Formula  System  Method  Remark  ΔE_seg (bulk Mo substitutional reference, negative = exothermic segregation) [eV]
In at the Σ13 (431)[-111] symmetric tilt grain boundary in bcc Mo  substituting for Mo 2.9 Å from the boundary plane, one solute atom per 1.01 nm²  r²SCAN  this method missed its lab check  -0.01